DFT results

| Crystal | Symmetry | Case | Functional | Remark | Computed E_gap [eV] | measured |
|---|---|---|---|---|---|---|
| body-centered cubic vanadium | - | - | HSE06 | - | 0.00 | band gap 0 eV (a metal, no gap) |
| LaRh2SiAs | I4mm | - | HSE06 | - | 0.00 | - |
| Cs₂AuI (cesium gold iodide) | P4/mmm | - | HSE06 | - | 2.61 | - |
| GeP2 | Pa-3 | at 16 GPa | vdW-DF3-opt2 | - | 0.00 | - |
| Cs₂PtF₄Cl₂ | I4/mmm | - | DD-RSH-CAM | - | 6.08 | - |
| Si5Ge3 | Cm | - | GFN1-xTB (tight binding) | - | 0.36 | - |
| CsCdTlCl6 | P312 | -1.5% biaxial strain in the (0001) plane | optB88-vdW | - | 2.42 | - |
| intermetallic Mg₃Ir₂PtIn₃ | P-62m | - | HSE06 | - | 0.00 | - |
| Li2GeN2 | I4/mmm | - | GW (G0W0 from PBE) | - | 2.63 | - |
| MgPtSi (magnesium platinum silicide) | P4/nmm | with the lattice vectors of MgNiSi | OFR2 | - | 0.00 | unstrained MgPtSi (phase not stated): band gap 0 eV (a metal, no gap) |
| Hf₂NbN₃ (hafnium niobium nitride) | Immm | - | PBEsol | - | 0.00 | - |
| bismuth oxysulfide | P-3m1 | - | DD-RSH-CAM | - | 2.43 | - |
| intermetallic LaCuZn₂ | R3m | with the lattice vectors of LaPtZn₂ | WC | - | 0.00 | - |
| Ba₃Sr₃Se₂Te₄ | C2 | - | optPBE-vdW | - | 1.84 | - |
| In₃GaAl₂N₆ (indium gallium aluminum nitride) | P3m1 | - | GW (G0W0 from PBEsol) | - | 1.42 | - |
| GeSiC | Imm2 | +3% uniaxial strain along [100] | HSE12 | doubtful | 0.67 | - |